Calculations on MoPd (space group Pmma) with DFT-HSE06 (remark: without LO-TO splitting) yield a maximum zone-center phonon frequency (no LO-TO splitting) of 220 1/cm.
Calculations on monoclinic Cd3PbSe3S (space group Cm) with DFT-PBEsol yield a volume of 29.5 Å3/atom.
With SevenNet-l3i5 (machine-learned potential), we obtain for tetragonal YMoSn intermetallic (space group P4/nmm) (remark: doubtful: it relaxed to a cell whose proportions differ from the given one's by over 8%) a lowest ω_opt(Γ) (< 0 if imaginary) of -86.86 1/cm.
Calculations on orthorhombic francium copper oxide (FrCuO2) (space group Cmcm) with mTASK (remark: doubtful) yield a directionally averaged hole effective mass (harmonic mean) of 3.859 mₑ.
With DFT-PBEsol, we obtain for ZrRuGa (space group Imma) an enthalpy of formation of -0.55 eV/atom.
Calculations on orthorhombic barium cadmium oxide (BaCd2O3) (space group Immm) with MACE-MPA-0 (machine-learned potential) yield a volume of 16.8 Å3/atom.
With DFT-HSE06, we obtain for tetragonal HfRh2Ga intermetallic (space group I4/mmm) a lowest ω_opt(Γ) (< 0 if imaginary) of 139.4 1/cm.
With DFT-HSE06, we obtain for Cs2HgGeS4 (space group C2) (on the lattice of Cs2HgSnS4) a calculated band gap Eg of 2.88 eV.